Ba2Pd2SeS3 (Ima2) / DFT-r2SCAN (remark: doubtful) / hole mass (harmonic mean over directions): 1.227 m_e
C12H16CdN2O8 (C2/m) / r2SCAN+D3(BJ)-ATM (remark: doubtful) / hole mass (harmonic mean over directions): 4.330 m_e
C6H6N4O2 (P-1), -2% biaxial strain in the (100) plane / HSE06+D3(BJ) (remark: doubtful) / hole mass (harmonic mean over directions): 4.416 m_e
SrAg2S2 (I41/amd), +1.5% uniaxial strain along [100] / LAK / hole mass (harmonic mean over directions): 0.584 m_e
Cu2B2S3Se (C2), C2 configuration, 42% heteroatomic pairs / DFT-r2SCAN / hole mass (harmonic mean over directions): 0.715 m_e / energy relative to the C2 order with 50% unlike pairs: 1.523 meV/atom
RhC6N6H3 (P-31m) / DFT-PBEsol / hole mass (harmonic mean over directions): 2.729 m_e
weberite-type La3NbO7 (Pnma), +2.4% (100) biaxial strain, out-of-plane dimension fixed / DFT-r2SCAN / hole mass (harmonic mean over directions): 3.237 m_e / energy relative to the unstrained cell: 13.70 meV/atom / mean in-plane stress, positive in tension: 5.720 GPa
tin(II) telluride (SnTe), 2D form / DFT-r2SCAN / hole mass (harmonic mean over directions): 0.059 m_e
lutetium oxybromide (LuOBr) (Pmmn), in the unit cell of ScOBr / rVV10 / hole mass (harmonic mean over directions): 0.675 m_e
Sn2Mg2SSe3 (P3m1) / DFT-PBEsol (remark: doubtful) / hole mass (harmonic mean over directions): 0.558 m_e
C34H54S2 (P-1) / HISS (remark: doubtful) / hole mass (harmonic mean over directions): 3.249 m_e
calcium metaborate (CaB2O4) (Cccm) / MS-PBEl (remark: doubtful) / hole mass (harmonic mean over directions): 1.444 m_e
C6Cl4S4 (P2_1/c) / mBEEF / hole mass (harmonic mean over directions): 3.176 m_e
sodium lanthanum titanate (NaLaTi2O6) (P4/mmm), +1% (100) biaxial strain / DFT-PBEsol (remark: doubtful) / hole mass (harmonic mean over directions): 1.212 m_e
K3TaSeTe3 (Cmc2_1), Cm configuration, 39% heteroatomic pairs / DFT-PBEsol / hole mass (harmonic mean over directions): 0.693 m_e / energy relative to the R3m order: 1.182 meV/atom
Y2CuAgSe4 (Pm) / DFT-PBEsol / hole mass (harmonic mean over directions): 0.360 m_e